Calculated properties

At the PET-MAD-S 1.6 (machine-learned potential) level, Sn5As4P (space group #139) shows a bulk modulus K of 69 GPa.
At the HSE06 level, MgYCu (space group P-62m) shows a bulk modulus K of 59 GPa.
According to PBEsol, AgZnCdTlS4 (space group #82) has a bulk modulus K of 64 GPa.
According to PBEsol, RbPdF6 (space group #166) has a bulk modulus K of 16 GPa.
According to PET-OMat-S (machine-learned potential), Ca3Mg2Ga (space group #65) has a bulk modulus K of 28 GPa.
At the SevenNet-l3i5 (machine-learned potential) level, CaAg2GeSi (space group I4mm) shows a bulk modulus K of 71 GPa.
At the PBEsol level, W2RuIr4Cu (space group #156) shows a bulk modulus K of 322 GPa.
At the PET-OMAD-S+D3(BJ) (machine-learned potential) level, AlInSi2S6 (space group #149) shows a bulk modulus K of 36 GPa.
According to EAM (force field), Ti4Mo3 (space group C2/m) has a bulk modulus K of 145 GPa.
According to PET-OMAD-S (machine-learned potential), Zr2CuZn6 (space group P-3m1) has a bulk modulus K of 112 GPa.
According to PBEsol, LaScPd2Ga2 (space group P-3m1) has a bulk modulus K of 95 GPa.
At the PBEsol level, Ti2IrSi2 (space group #12) shows a bulk modulus K of 181 GPa.
According to r²SCAN, Ti3Au3Zn3AlGa2 (space group #2) has a bulk modulus K of 133 GPa.
At the PBEsol level, MgAg2GeS4 (space group #31) shows a bulk modulus K of 61 GPa.
At the PET-OMat-S (machine-learned potential) level, Ca2Ru4B2Sn3Si (space group #107) shows a bulk modulus K of 111 GPa.
At the PET-OMat-S (machine-learned potential) level, In8PAs3Sb4 (space group #25) shows a bulk modulus K of 43 GPa.
According to HSE06, Ti2Ta2AlC3 (space group #156) has a bulk modulus K of 222 GPa.
According to PBEsol, Fe5NiAl6 (space group Cmmm) has a bulk modulus K of 188 GPa.
At the MACE-MPA-0 (machine-learned potential) level, SrCa2Zn2 (space group #139) shows a bulk modulus K of 24 GPa.
According to PET-OMat-S (machine-learned potential), Cu2CoRhAl7 (space group #5) has a bulk modulus K of 115 GPa.
According to PET-OMat-S (machine-learned potential), YMoN3 (space group Ama2) has a bulk modulus K of 131 GPa.
At the r²SCAN level, Ca2Sn2Se3S (space group I4/mmm) shows a bulk modulus K of 55 GPa.
At the MACE-MPA-0 (machine-learned potential) level, MgNiSn2 (space group #65) shows a bulk modulus K of 59 GPa.
At the PBEsol level, Au3Ag4Sn2 (space group #12) shows a bulk modulus K of 115 GPa.
At the N12 level, Ca2AgInSe4 (space group I-42m) shows a bulk modulus K of 39 GPa.
At the PBEsol level, K2Pb2AsSb (space group P3m1) shows a bulk modulus K of 21 GPa.
At the PBEsol level, Li2ScInTe4 (space group #43) shows a bulk modulus K of 44 GPa.
According to HISS, Ba2Ag3GaAl4 (space group P-4m2) has a bulk modulus K of 54 GPa.
At the PBEsol level, LaAgZn2 (space group #62) shows a bulk modulus K of 73 GPa.
At the PBEsol level, MgInBi (space group Pnma) shows a bulk modulus K of 37 GPa.
According to MACE-MPA-0 (machine-learned potential), SrMg3Cu (space group #11) has a bulk modulus K of 29 GPa.
At the HSE06 level, WRu3Si2 (space group #123) shows a bulk modulus K of 314 GPa.